DFT results

Q: What does r²SCAN+rVV10 give for Cs2TaCl6 (#225)?
A: The average QTAIM atomic volume of Cs is 35.3 Å^3, the average QTAIM atomic volume of Ta is 12.1 Å^3 and the average QTAIM atomic volume of Cl is 30.5 Å^3.

Q: What does DFT-r2SCAN give for elpasolite Cs2NaScF6 (#225)?
A: The average QTAIM atomic volume of Cs is 31.3 Å^3, the average QTAIM atomic volume of Na is 8.6 Å^3, the average QTAIM atomic volume of Sc is 8.1 Å^3 and the average QTAIM atomic volume of F is 15.4 Å^3.

Q: What does r²SCAN+U give for A-site-ordered perovskite CaCu3Fe4O12 (#204)?
A: The average QTAIM atomic volume of Ca is 11.0 Å^3, the average QTAIM atomic volume of Cu is 8.9 Å^3, the average QTAIM atomic volume of Fe is 7.1 Å^3 and the average QTAIM atomic volume of O is 11.0 Å^3.

Task: estimate the DFT-r2SCAN result for U2Co2Al (#127).
Answer: average QTAIM atomic volume of U 20.2 Å^3, average QTAIM atomic volume of Co 16.0 Å^3 and average QTAIM atomic volume of Al 13.6 Å^3

Task: estimate the r²SCAN+rVV10 result for LuOI (#129).
Answer: average QTAIM atomic volume of Lu 13.2 Å^3, average QTAIM atomic volume of O 12.2 Å^3 and average QTAIM atomic volume of I 42.3 Å^3

Q: What does DFT-r2SCAN give for BaSr2WN4 (#61)?
A: The average QTAIM atomic volume of Ba is 27.3 Å^3, the average QTAIM atomic volume of Sr is 18.2 Å^3, the average QTAIM atomic volume of W is 12.3 Å^3 and the average QTAIM atomic volume of N is 19.6 Å^3.

Task: estimate the DFT-r2SCAN result for La2Ni2In (#65).
Answer: average QTAIM atomic volume of La 23.1 Å^3, average QTAIM atomic volume of Ni 18.7 Å^3 and average QTAIM atomic volume of In 32.1 Å^3

Q: What does DFT-r2SCAN give for La5Ge6 (#65)?
A: The average QTAIM atomic volume of La is 25.2 Å^3 and the average QTAIM atomic volume of Ge is 27.0 Å^3.

Task: estimate the r²SCAN+rVV10 result for Sr4AsPCl2 (#10).
Answer: average QTAIM atomic volume of Sr 20.5 Å^3, average QTAIM atomic volume of As 44.2 Å^3, average QTAIM atomic volume of P 42.2 Å^3 and average QTAIM atomic volume of Cl 36.0 Å^3

Task: estimate the DFT-r2SCAN result for ScHf2Zr4Ti (#123).
Answer: average QTAIM atomic volume of Sc 13.2 Å^3, average QTAIM atomic volume of Hf 28.7 Å^3, average QTAIM atomic volume of Zr 22.9 Å^3 and average QTAIM atomic volume of Ti 17.0 Å^3

Task: estimate the DFT-r2SCAN result for V2FeIr9 (#123).
Answer: average QTAIM atomic volume of V 8.3 Å^3, average QTAIM atomic volume of Fe 9.2 Å^3 and average QTAIM atomic volume of Ir 15.6 Å^3

Task: estimate the DFT-r2SCAN result for CaGa4O7 (C2/c).
Answer: average QTAIM atomic volume of Ca 12.7 Å^3, average QTAIM atomic volume of Ga 8.8 Å^3 and average QTAIM atomic volume of O 16.3 Å^3